compound; space group; method; remark; result
Fe4Pt9Au3 intermetallic; P4/mmm; r²SCAN; -; "largest local moment 3.63 Bohr magnetons; J_s 0.00 T; unsigned degree of spin polarisation at E_F 0.0 %; E(lowest non-FM order) − E(FM) -72 meV per magnetic atom"
NpSe3; P21/m; r²SCAN; the magnetic order is undecided; "largest local moment 3.09 Bohr magnetons; J_s 0.00 T; unsigned degree of spin polarisation at E_F 0.0 %; E(lowest non-FM order) − E(FM) 0.0 meV per magnetic atom"
hafnium manganese arsenide HfMnAs; P4/nmm; r²SCAN; -; "largest local moment 2.57 Bohr magnetons; J_s 0.59 T; unsigned degree of spin polarisation at E_F 5 %; E(lowest non-FM order) − E(FM) 35 meV per magnetic atom"
silver manganese fluoride Ag3Mn2F7; Cm; r2SCAN+U; -; "largest local moment 4.20 Bohr magnetons; J_s 0.00 T; E(lowest non-FM order) − E(FM) -4 meV per magnetic atom"
cesium nickel oxide Cs4Ni3O7; C2; r2SCAN+U; the magnetic order is undecided; "largest local moment 0.82 Bohr magnetons; J_s 0.08 T; E(lowest non-FM order) − E(FM) 0.1 meV per magnetic atom"
LiMn4GaAs4; I-42m; r²SCAN; -; "largest local moment 3.95 Bohr magnetons; J_s 0.00 T; E(lowest non-FM order) − E(FM) -442 meV per magnetic atom"
protactinium uranium germanide Pa2UGe; P4/mmm; r²SCAN; -; "largest local moment 1.37 Bohr magnetons; J_s 0.00 T; unsigned degree of spin polarisation at E_F 0.0 %; E(lowest non-FM order) − E(FM) -74 meV per magnetic atom"
lithium vanadium oxide Li3V2O5; P-1; r2SCAN+U; -; "largest local moment 1.42 Bohr magnetons; J_s 0.00 T; E(lowest non-FM order) − E(FM) -20 meV per magnetic atom"